{"compound": "α-cristobalite SiO2(101) slab bearing 4.9 NH2 per square nanometer of surface", "system": "band of the C-H stretch of CH2 bonded to C and N (mixed with the antisymmetric C-H stretch of CH3 bonded to C; the higher in wavenumber of 2 such; one mode per cell) at the reacting site after the step N-H* + Hf(NEtMe)4 → N-Hf(NEtMe)3* + HNEtMe, 1.6 nm² cell", "method": "DFT (PBEsol)", "remark": "not checked against measurements; one of several forms of this termination; the product may have lower forms", "infrared intensity (per cell, field normal to the surface) [km/mol]": 3.8}
{"compound": "H-covered Si(001)-2×1", "system": "band of the antisymmetric B-H stretch of BH2 bonded to Ge and Si (one mode per cell) at the reacting site after the step BH3(g) + H* → BH2* + H2(g) (at a surface Ge atom next to Si), 2.4 nm² cell", "method": "r²SCAN+rVV10", "remark": "not checked against measurements; this method's intensities are noisy on Si and Ge, and weak ones by twofold or more; the product may have lower forms", "infrared intensity (per cell, field normal to the surface) [km/mol]": 9.0}